{"formula": "reaction in water of the OH⁻ anion with the silicon nitride model compound Si(NH2)3-NHSiH3 to break the Si–N bond", "case": "3 further explicit waters, etchant at 1 mol/L, associative path", "xc": "ωB97M-V/SMD//B3LYP-D4", "remark": "this method missed its lab check; ωB97M-V's Si-N barriers are far below those from measured etch rates", "ΔG‡(25 °C, largest rise from reactants or any earlier minimum) [kJ mol⁻¹]": 66.9, "log10 k (Eyring, per bond, k in s⁻¹, 25 °C, 1 M etchant)": 1.1, "Eyring log(k_2/M⁻¹ s⁻¹) per bond at 25 °C and infinite dilution": 1.1}
{"formula": "aqueous cleavage of the Si-H bond of Si(BH3⁻)(SiH3)(OH)-H (a cluster model of silicon with boron) by F⁻", "case": "3 further explicit waters, etchant at 1 mol/L, associative path", "xc": "PBE0-D3(BJ)/SMD//B3LYP-D4", "remark": "this method missed its lab check; continuum solvation is poor at so high a charge", "ΔG‡(25 °C, largest rise from reactants or any earlier minimum) [kJ mol⁻¹]": 110.8, "log10 k (Eyring, per bond, k in s⁻¹, 25 °C, 1 M etchant)": -6.6}
{"formula": "aqueous cleavage of the Si-C bond of Si(OH)3-C≡CH (a cluster model of a low-k film, as made or after a plasma) by water", "case": "3 further explicit waters, in pure water, associative path", "xc": "ωB97M-V/C-PCM//B3LYP-D4", "remark": "this method missed its lab check", "ΔG‡(25 °C, largest rise from reactants or any earlier minimum) [kJ mol⁻¹]": 115.9, "log10 of the per-bond transition state theory rate in s⁻¹ at 25 °C in pure H2O": -7.5}
{"formula": "aqueous cleavage of the Si-Si bond of SiH2(OH)-SiH2PH2 (a cluster model of phosphorus-doped silicon) by HF2⁻", "case": "3 further explicit waters, etchant at 1 mol/L, associative path", "xc": "ωB97M-V/SMD//B3LYP-D4", "remark": "this method missed its lab check", "ΔG‡(25 °C, largest rise from reactants or any earlier minimum) [kJ mol⁻¹]": 66.8, "log10 k (Eyring, per bond, k in s⁻¹, 25 °C, 1 M etchant)": 1.1, "Eyring log(k_2/M⁻¹ s⁻¹) per bond at 25 °C and infinite dilution": 1.1}